Calculated properties

NbAl5 (P6_322, no. 182) | DFT (PBE) | cell volume per atom: 16 Å^3/atom
Ga4PAs2Sb (Pm, no. 6), -1% biaxial strain in the (100) plane | DFT (PBEsol) | cell volume per atom: 23 Å^3/atom
Cs2AuF4 (I4/mmm, no. 139), +1.2% biaxial strain in the (001) plane | DFT (PBEsol) | cell volume per atom: 22 Å^3/atom
Si2GeC (P-4m2, no. 115), -0.8% uniaxial strain along [110] | GFN1-xTB (tight binding) | cell volume per atom: 16 Å^3/atom